Formula; Space group; Functional; 11 component of the elastic stiffness tensor in Voigt notation [GPa]; 12 component of the elastic stiffness tensor in Voigt notation [GPa]; 13 component of the elastic stiffness tensor in Voigt notation [GPa]; 33 component of the elastic stiffness tensor in Voigt notation [GPa]; 44 component of the elastic stiffness tensor in Voigt notation [GPa]; 14 component of the elastic stiffness tensor in Voigt notation [GPa]
Ir-Cu-Sn compound Ir2CuSn4; #166; r2SCAN; 157; 99.6; 80.9; 207; 45.1; -0.7